Simulation summary

Task: estimate the DFT-r2SCAN result for Cu$_9$Ag(101) (P4/mmm, #123) (7.7 Å thick film).
Answer: work function 4.45 eV

Q: What does r2SCAN+SOC give for RuTa$_2$Sc(100) (Immm, #71) (9.5 Å thick film)?
A: The work function is 3.49 eV.

Task: estimate the DFT-r2SCAN result for BiNi(100) (Cmcm, #63) (9.2 Å thick film).
Answer: work function 4.42 eV

Q: What does DFT-PBEsol give for the (001) surface of ScHfAg (Pnma) (6.0 Å film)?
A: The work function is 3.75 eV.